Crystal; Symmetry; Method; K0 [GPa]
Lu2ZrN2; R-3m; rVV10; 128
Sc2InYN4; #99; PET-MAD-S 1.6 (machine-learned potential); 169
BaHgSn; #187; GGA-PBEsol; 37
Heusler VNi2Ga; -; GGA-PBEsol; 206
BaPbS2; #6; PET-OMAD-S (machine-learned potential); 37
Ba2PBr; #166; PET-OMat-S (machine-learned potential); 25
Ti6PdSb2; #189; PET-OMAD-S (machine-learned potential); 124
LaNiZnSi; #160; PET-OMat-S (machine-learned potential); 81
NaLaBi2O6; R3; GGA-PBEsol; 95
MgHgSn2P4; #82; MACE-MPA-0 (machine-learned potential); 66
Zn2HfSnO6; #146; MACE-MPA-0 (machine-learned potential); 152
Ba2Au2Ag2Sn3Ge; #5; r²SCAN; 60
CaMg5P4; #164; SevenNet-l3i5+D3(BJ) (machine-learned potential); 70
Ti2In; #194; GGA-PBEsol; 116
BaCuBiSe3; #11; GGA-PBEsol; 43
Cd4S2SeTe; #160; PET-MAD-S 1.6 (machine-learned potential); 49